Computed values

1. Be2ZnCdTe4 (Pm): DFT (PBEsol) E$_{form}$ -0.34 eV atom⁻¹
2. Ni$_5$GeAl (P4/mmm, tetragonal): PET-OMat-S (machine-learned potential) E$_{form}$ -0.20 eV atom⁻¹
3. GaIn$_3$Se$_2$S$_2$ (Cm, monoclinic), P = 1.5 GPa: r2SCAN+D3(BJ) lowest zone-center optical phonon frequency (negative if imaginary) 49.70 cm⁻¹
4. ZnRu$_2$Nb (Fm-3m, cubic), P = 10 GPa: SCAN DOS within ~0.2 eV of E$_F$ 0.784 states/eV per atom, avg. Fermi velocity v$_F$ 3.816 10⁵ m/s
5. Al$_2$Co$_3$W (P4/mmm, tetragonal), biaxially strained by -0.75% in the (001) plane: EAM (force field) (remark: doubtful: it relaxed to a cell whose proportions differ from the given one's by over 8%; without LO-TO splitting) highest optical phonon frequency at Γ 291 cm⁻¹
6. Zn$_2$Hg$_2$Se$_3$Te (Cm, monoclinic), biaxially strained by +1.2% in the (001) plane: Stillinger-Weber (force field) lowest zone-center optical phonon frequency (negative if imaginary) 55.28 cm⁻¹
7. Ba2NaAuO4 (P4/mmm): DFT (PBEsol) volume per atom 16.4 Å^3/atom
8. CaRu2SiGe (I4mm): DFT (PBEsol) in-plane ρλ product 19.33 10⁻¹⁶ Ω m², c-axis resistivity scaling figure of merit (ρ$_{0λ}$) 45.95 10⁻¹⁶ Ω m², Poisson's ratio from the Hill-averaged bulk and shear moduli 0.286, speed of sound (longitudinal, polycrystalline) 5.553 km s⁻¹, polycrystalline shear wave velocity 3.039 km s⁻¹, Θ$_D$ (elastic) 391.4 K